Simulation summary

Q: What does HSE06 hybrid DFT give for KVO2(SeO4)·H2O (P21/c)?
A: The ΔH_f is -1.46 eV atom⁻¹.

Q: What does Boltzmann equation in r2SCAN, with O's mass set to 4 give for thortveitite-type indium pyrosilicate (temperature: 300, mass of: O, mass: 4.0)?
A: The share of κ_lat due to interband phonon tunnelling at 300 K (r2SCAN, Boltzmann equation, mass substitution on one element) is 1.07 %, the four-phonon contribution to the total scattering rate of heat-carrying phonons at 300 K with one element's mass modified (BTE, r2SCAN) is 6.6 %, the Λ_50 at 300 K (phonon BTE, r2SCAN, mass of one element changed) is 158.6 nm, the a-axis lattice thermal conductivity κ_lat at 300 K with mass substitution on one element (r2SCAN, phonon BTE) is 14.94 W/(m·K), the r2SCAN lattice thermal conductivity κ_lat in the b direction at 300 K from the Boltzmann transport equation with one element's mass altered is 15.11 W/(m·K) and the c-axis lattice thermal conductivity at 300 K from the Boltzmann transport equation in r2SCAN with the atomic mass of one element altered is 20.72 W/(m·K).

Q: What does Boltzmann equation in r2SCAN+U give for MgCoF6 (R-3) (remark: without scattering by spins)?
A: The r2SCAN+U Boltzmann-transport phonon thermal conductivity anisotropy factor (highest/lowest direction) at T = 300 K is 1.38, the r2SCAN+U BTE phonon thermal conductivity κ_ph in the direction of poorest heat conduction at 300 K is 7.78 W/(m·K) and the κ_l,avg at T = 300 K from r²SCAN+U is 8.76 W/(m·K).

Task: estimate the r2SCAN meta-GGA result for potassium tetrathiophosphate (Pnma).
Answer: ρ 2.11 g cm⁻³, signed distance to the hull of all other phases (positive above) -68 meV/atom and atomisation energy per atom 3.41 eV atom⁻¹

Task: estimate the r2SCAN meta-GGA result for SrSmAl4 (F-43m).
Answer: cell volume per atom 22.0 Å^3/atom

Task: estimate the Boltzmann equation in r2SCAN result for LaCoN3 (C2/m).
Answer: wave-like tunneling fraction of the lattice thermal conductivity at 300 K from the Boltzmann transport equation with r2SCAN 6.47 %, ratio of κ_L in the most conductive direction to that in the least conductive at 300 K (Boltzmann transport, r²SCAN) 1.75, lattice thermal conductivity along the least conductive direction at 300 K (BTE, r2SCAN) 2.29 W/(m·K), average phonon linewidth-to-frequency ratio at 300 K from the Boltzmann transport equation with r2SCAN 3.40 % and direction-averaged lattice contribution to the thermal conductivity at 300 K from Boltzmann transport theory at the r2SCAN level 2.93 W/(m·K)

Task: estimate the r2SCAN meta-GGA result for K2PtAs (Cmcm).
Answer: transport spin polarization (negative if minority spins dominate) -29 %, minimum plasma energy ħω_p over all directions 0.49 eV, ħω_p (largest principal component) 3.55 eV, electron mean free path–resistivity product λρ_0 46.6 10⁻¹⁶ Ω m², resistivity–mean free path product along the most favorable axis 17.0 10⁻¹⁶ Ω m² and resistivity scaling figure of merit ρ_0 × λ (worst axis) 754.3 10⁻¹⁶ Ω m²

Task: estimate the r2SCAN meta-GGA result for Y2Zr3Si4 (P21/c).
Answer: electrical resistivity due to phonon scattering at 300 K along the least resistive direction 69.97 uOhm cm

Task: estimate the HSE06+D3 result for KInSe2 (Fdd2).
Answer: ΔH_f -1.03 eV atom⁻¹

Task: estimate the r2SCAN meta-GGA result for Sr2MgAg2 (C2/c).
Answer: shear modulus G 15 GPa and Young modulus 40 GPa

Task: estimate the r2SCAN meta-GGA result for CaTaN2 (R-3m).
Answer: shear modulus G 158 GPa and Young modulus 380 GPa

Q: What does r2SCAN meta-GGA give for Mo11Cr5 (Pm)?
A: The shear modulus G is 117 GPa and the Young modulus is 296 GPa.